DFT results

Q: What does r2SCAN give for tetragonal Y-Sc-Ir compound YScIr2 in P4/mmm?
A: The Y-site V_zz is -4.34 ×10²¹ V/m², the quadrupole asymmetry parameter for yttrium is 0.00, the Sc-site V_zz is -0.55 ×10²¹ V/m², the quadrupole asymmetry parameter for scandium is 0.00, the magnitude of the Sc quadrupole coupling constant is 2.93 MHz and the highest ν_NQR(Sc) is 0.628 MHz.

Task: estimate the r2SCAN result for HfVSi in P4/nmm.
Answer: interband ε_2 at 0.5 eV 43, interband ε_2 at 0.75 eV 34, interband ε_2 at 1 eV 31, interband ε_2 at 1.25 eV 32, interband ε_2 at 1.5 eV 30 and interband ε_2 at 2 eV 23

Q: What does r2SCAN give for tetragonal manganese hafnium nitride (MnHfN2) in I41/amd?
A: The shear modulus is 132 GPa, the elastic modulus (E) is 324 GPa, the Poisson ratio is 0.22, the density ρ is 9.61 g/cm³, the inverse volume compressibility is 184 GPa and the universal elastic anisotropy (A_U) is 0.47.

Task: estimate the r2SCAN+U+rVV10 result for orthorhombic CuClF in Pmmn.
Answer: magnetic moment 0.00 μB per atom

Q: What does r2SCAN+rVV10 give for monoclinic C10H7ClN2 in P21/c?
A: The chlorine 3p occupation number per atom is 5.1 and the normalized first moment of the occupied Cl 3p projected density of states about the VBM is -3.76 eV.

Task: estimate the r2SCAN result for AgSbOS in Pbcm.
Answer: Ag-site V_zz -11.8 ×10²¹ V/m², quadrupole asymmetry parameter for silver 0.91, O-site V_zz -8.27 ×10²¹ V/m², quadrupole asymmetry parameter for oxygen 0.63, magnitude of the O quadrupole coupling constant 5.12 MHz and highest ν_NQR(O) 1.44 MHz

Task: estimate the r2SCAN+rVV10 result for monoclinic MgSnAsP in Cc.
Answer: electron m* at 5° relative to the c axis 0.13 m_e, electron effective mass along the b axis 0.14 m_e and m_n* at 5° to the bc-plane normal 0.15 m_e

Q: What does r2SCAN+rVV10 give for triclinic CdSb2F12 in P-1?
A: The electron effective mass is 0.67 m_e.